DFT results

[PET-OMat-S+D3(BJ) (machine-learned potential)] HP1-silicon disulfide, uniaxial strain ε = +1.6% along [010]: lowest q = 0 optical phonon frequency ν_opt (minus sign if imaginary) = 83.68 1/cm
[LDA] NbTaLu₂O₈ in I4̄: effective mass of electrons = 2.75 m_e
[rev-vdW-DF2] magnesium indium selenide in I4̄2m, +1.6% biaxial strain parallel to (110): calculated E_gap = 0.90 eV
[PBEsol] AlTa₂HfC₄ in Pmmm: E_form = -0.51 eV per atom
[HSE12s] SnCuSb in Pmn2₁: calculated E_gap = 0.00 eV
[LDA] Pt₈Mo₂WCr in I4/mmm (remark: doubtful: it includes the strain energy of another functional's geometry): enthalpy of mixing ΔH_mix from the P4/mmm end members WMoPt₄ and CrMoPt₄ = -0.042 meV per atom
[r²SCAN] ZnInScSe₃ in Cmcm, +2% biaxial strain parallel to (010): mean clamped-ion dielectric constant = 8.632, polarization-averaged long-wavelength refractive index = 2.938
[PBEsol] Sn₂Ge₄SiC in Fmm2: incompressibility = 76 GPa